Computed values

[r²SCAN+U] Li8Mn3Ti4O15 [Cm]: largest atomic moment = 3.83 μB, magnetisation = 0.00 T, lead of parallel spins over the best other order = -261 meV per magnetic atom
[PBEsol] CaTi2V2N5 [No. 12]: density = 5.29 g/cm³, energy above competing phases = 228 meV/atom, states at Fermi level = 0.50 per eV per atom
[r2SCAN] Li2Nb3O3 [Cm]: volume = 11.8 Å³/atom
[HSE06 with spin-orbit coupling] NaGaSn7 [No. 215]: band gap by HSE06 with spin-orbit coupling = 0.00 eV, inversion energy by HSE06 (negative if inverted) = -0.54 eV
[GW (G₀W₀@r²SCAN)] Tm2S3 (thulium(III) sulfide) [No. 193] (remark: 4f levels left out): calculated band gap = 3.02 eV [experiment: Tm2S3 (cubic): band gap = 2.43 eV]
[r2SCAN] Ba2SmMgN3 [No. 187]: volume = 19.8 Å³/atom
[G₀W₀@HSE06] K2ZnH2O [No. 63]: least direct gap by G0W0 from HSE06 = 5.63 eV, excess of the least direct gap over the band gap by G0W0 from HSE06 = 0.23 eV
[r2SCAN] BaIn2Se4 [No. 66]: volume = 32.1 Å³/atom